First-principles data

I4/mmm In(101) on Pnma NdBO3(011), fit 3 was studied in r2SCAN+rVV10, where its smallest cross-interface atomic separation equals 2.40 angstrom and its interface dipole potential equals 1.86 eV.